Computed values

crystal & space group & system & method & remark & result \\
\hline
ordered BaSe$_{0.5}$Te$_{0.5}$ & P4/mmm & - & HLE17 & - & computed maximum gap around the Fermi energy 2.651 eV; computed energy of the lowest unoccupied state relative to the highest occupied state 2.651 eV \\
sigma-Ni2P2O7 & P21/c & - & r²SCAN+rVV10 & not the ground state & max. atomic spin moment m$_s$ 1.732 Bohr magnetons \\
Sr2ZnO3 & Immm & neutral Zn vacancy, 30-atom cell & r²SCAN0 & doubtful & computed maximum gap around the Fermi energy 1.999 eV \\
Sc$_3$Hf$_4$Zr$_4$ & Immm & (110) surface, 7.7 Å thick film & DFT (PBEsol) & - & specific surface energy 1.6 J/m^2 \\
BSe & - & point defect $\mathrm{Si_{B}}$ in a sheet, substituted fraction x = 1/32 & r2SCAN meta-GGA & - & energy of substitution 2.4 eV \\
Ca$_3$PdAl$_3$Ge$_2$ & P-62m & - & WC & doubtful & DOS within ~0.2 eV of E$_F$ 0.408 states/eV per atom \\
RuPt$_4$Cu$_2$Al & P4/mmm & point defect $\mathrm{V_{Cu}}^{×}$ (next to 8 Pt and 4 Ru), 32-atom cell, chemical potentials of the pure elements & DFT (PBEsol) & - & defect formation enthalpy ΔH$_f$ 1.5 eV \\
Zr3Pt4Si4 & Immm & - & r2SCAN meta-GGA & - & Debye temperature (elastic) 393.8 K \\
FeCoSi & P-62m & point defect $\mathrm{V_{Fe}}^{×}$, 27-atom cell, chemical potentials of the pure elements & r2SCAN meta-GGA & - & defect formation enthalpy ΔH$_f$ 1.5 eV \\
ordered AgCl$_{0.5}$Br$_{0.5}$ & Fmm2 & - & PBEsol+D3(BJ) & doubtful: it includes the strain energy of another functional's geometry & heat of formation -0.3 eV per atom \\
C15 ZrMo2 & Fd-3m & neutral Zr-on-Mo antisite, 24-atom cell, Zr-rich & SevenNet-l3i5 (machine-learned potential) & - & defect formation enthalpy ΔH$_f$ 0.2 eV \\
ordered Hf$_{1.5}$Zr$_{0.5}$Rh & P4mm & vanadium-on-hafnium substitution (next to 5 Hf, 4 Rh and 4 Zr), substituted fraction x = 1/12 & DFT (PBEsol) & - & energy of substitution 1.0 eV \\